First-principles data

Within DFT (LDA), the (110) surface of B2 MnPd (thickness t = 17.4 Å) (remark: not the ground state) is found to have a density of states within about 0.2 eV of the Fermi energy of 0.577 states/eV per atom, a spin polarization ratio near the Fermi energy of -45.14 % and a largest atomic spin magnetic moment of 3.925 Bohr magnetons. Within DFT (PBE), the (100) surface of Zr2O2STe (P21) (11.6 Å film) is found to have a VBM depth below vacuum of 5.2 eV. A two-dimensional crystal of MoSe2 was studied in GFN1-xTB (tight binding), where its computed bandgap energy equals 1.3 eV. The (010) surface of TaNbP2 (Imm2, #44) (thickness t = 5.0 Å) was studied in PET-MAD-S 1.6 (machine-learned potential), where its surface energy equals 2.8 J/m^2. Ta2WMo (C2/m, #12) was studied in DFT (PBEsol), where its a equals 5.599 angstrom, its cell parameter along the b axis equals 8.949 angstrom, its c equals 2.798 angstrom and its lattice angle β of the conventional cell equals 110.2 deg. Ta2NbVO10 (Pm, #6) was studied in DFT (PBE) (remark: doubtful: it includes the strain energy of another functional's geometry), where its E_f equals -2.6 eV atom⁻¹. Within r²SCAN+rVV10, a (111)-oriented slab of AuBi2 (around 8 angstroms thick, outermost bismuth swapped out for tin) is found to have a computed bandgap energy of 0.0 eV. O substituting for P in CdTiPAs (R3m) (25% O) was studied in rSCAN, where its computed maximum bandgap in the neighbourhood of the Fermi energy equals 0.595 eV and its computed energy gap between occupied and unoccupied states equals 0.000 eV. Within HSEsol, Mn3ZnF8 (P2/m, #10) is found to have a net spin moment of 1.2 μB/atom. A two-dimensional crystal of α-PtO2 (P-3m1, #164) (layer count 3) was studied in vdW-DF-C09, where its electron band mass equals 0.93 mₑ. The (001) surface of CaI2 (Pnnm, #58) (thickness t = 6.8 Å) was studied in DFT (r2SCAN), where its VBM depth below vacuum equals 6.1 eV. In incorporated on the Pb sublattice in PbSn2SSe2 (P3m1, #156) (1 out of 4) was studied in DFT (r2SCAN) (remark: doubtful), where its energy of substitution equals 0.4 eV.